[r2SCAN+rVV10] polar orthorhombic Hf0.5Zr0.5O2(111) thin film (space group Pca2_1) with iridium (111) top and bottom electrodes shorted together, 6 cation planes thick, ordered alloy, fcc Ir strained to fit the film, abrupt single-domain model, polarization counted from cubic fluorite, with 1 O removed for each outermost cation at its top interface, polarized toward the top interface, at the interface that the polarization points away from (remark: not checked against measurements): areal density of contacts from the film's O to the electrode's Ir = 8.8 per nm², shortest length of contacts from the film's O to the electrode's Ir = 1.98 Å, mean length of contacts from the film's O to the electrode's Ir = 2.16 Å, areal density of contacts from the film's Hf to the electrode's Ir = 15.5 per nm², shortest length of contacts from the film's Hf to the electrode's Ir = 2.95 Å, mean length of contacts from the film's Hf to the electrode's Ir = 3.43 Å